Simulation summary

compound; space group; case; theory; remark; result; experiment
Cu3Ni; C2/m, #12; (010) face, 6.3 Å slab; DFT (LDA); -; computed band gap 0.0 eV; bulk Cu0.75Ni0.25 (alloy, Fm-3m): band gap 0 eV (metallic, no gap)
CuO4Sn3; P4mm, #99; -; rev-vdW-DF2; -; "lattice constant a 3.847 Å; lattice constant c 9.006 Å"; -
ordered Al0.5In0.5; R-3m, #166; silicon atom occupying an indium lattice site, 1 of 16 replaced; DFT-PBE; -; substitution energy 0.5 eV; -
HgSeTe2Zn2; Cm, #8; aluminum atom occupying a mercury lattice site, 1 in every 4, with +4.5% equibiaxial strain parallel to (10-10) in the ordered crystal's frame; DFT-PBEsol; -; "lattice constant a 7.140 Å; lattice constant b 4.501 Å; lattice constant c 10.98 Å; mean distance from the doped site to its 4 nearest neighbours 2.555 Å; change in volume per atom -0.601 %"; -
ordered Hf0.5Ti0.5Si2; P2/c, #13; -; SevenNet-0 (machine-learned potential); -; "shear modulus (Hill average) 53.02 GPa; Young's modulus (Hill average) 140.9 GPa; Poisson's ratio (Hill average) 0.329; longitudinal speed of sound in a polycrystal 5.787 km/s; transverse speed of sound in a polycrystal 2.924 km/s; elastic Debye temperature 394.7 K"; -
ordered CuIn0.5Al1.5; Fmm2, #42; (110) face, 8.6 Å slab; PBE+rVV10L; doubtful; density of states within about 0.2 eV of the Fermi level 0.322 states/eV per atom; -
AgCu5I6; Pm; -; DFT-PBE; -; "lattice constant a 7.595 Å; lattice constant b 4.362 Å; lattice constant c 10.77 Å; β of the conventional cell 90.21 °"; -
NbS2; P6_3/mmc, #194; sheet, 1 layer thick; PBE+D3(BJ); -; density of states within about 0.2 eV of the Fermi level 0.864 states/eV per atom; -